Computed values

Crystal; Space group; Case; Theory; Remark; Magnetization M [μB/atom]
manganese monogermanide(001) surface; P213; 4.7 Å film; DFT-PBEsol; -; 1.25
rock-salt chromium nitride(110) surface; -; 7.2 Å film; DFT-PBE; "not the ground state; doubtful"; 0.34
MgVF5; C2/c; -; SCAN; -; 0.29
beta-cobalt(111) surface; -; 16.0 Å film; DFT-PBE; -; 1.65
Ti2Co3Al3; R3m; (11-20) surface, 6.9 Å film; DFT-PBEsol; -; 0.52
VSn2S2Se4; C2/m; -; DFT-PBEsol; -; 0.12
BaMnCoAs2; I-4m2; (100) surface, 4.0 Å film; DFT-PBE; -; 0.83
O3-type sodium chromium disulfide(11-20) surface; -; 5.3 Å film; r2SCAN+rVV10; -; 0.58